Computed values

compound	space group	system	functional	remark	result
CaBe2Ge2-type LaNi2As2 (100)	-	slab: large	RPBE	-	RPBE-calculated oxygen adsorption energy ΔE_O* -1.212 eV
SrHgSb	C2/m	-	r²SCAN+rVV10	-	crystal density 7.74 g/cm^3; energy relative to competing phases 26 meV per atom; cohesive energy per atom 2.61 eV per atom; total DOS at the Fermi energy 0.18 per eV per atom
Li2GeO3 (100)	Cmc2_1	-	r²SCAN+rVV10	-	ionisation energy 6.47 eV
Th5Pb4 (11-22)	P6_3/mcm	-	DFT (r2SCAN)	on (11−22), with the saddle 0.40 eV below the gas	NH3 dissociation barrier starting from the gas-phase molecule at the r2SCAN level 0.00 eV
CaBiO3	P21/c	-	r²SCAN+rVV10	-	magnetic moment per atom 0.00 μB per atom
Zr54Os17	Immm	-	DFT (r2SCAN)	-	atomic volume 20.7 Å³ per atom
Ag2ZnSnS4	I-4	-	an optimally tuned hybrid (PBE-based)	-	tuned short-range exact-exchange admixture 27.2 %; spread of the WF selected for tuning 2.21 Å²
NaAg15Al16Se8S24	P1	-	r²SCANh	-	theoretical fundamental gap including spin–orbit effects 2.98 eV; crystal density 4.08 g/cm^3; energy relative to competing phases 6 meV per atom